According to HSE06 hybrid DFT, a C dangling bond (backed by three Si) with added H near the interface of SiO2 on the polar faces of 4H-SiC (model 3) (0.9 Å into the 4H-SiC from interface 2, the C face, (000-1), of 4H-SiC against SiO2) (remark: one site in one model; a lower structure may be missing; this method missed its lab check) has a binding energy (positive if bound) relative to interstitial H 5.0 Å into the 4H-SiC (Fermi level at the VBM of 4H-SiC) of 2.57 eV, a binding energy (positive if bound) relative to interstitial H 5.0 Å into the 4H-SiC (Fermi level at mid-gap of 4H-SiC) of 4.13 eV and a binding energy (positive if bound) relative to interstitial H 5.0 Å into the 4H-SiC (Fermi level at the CBM of 4H-SiC) of 1.99 eV.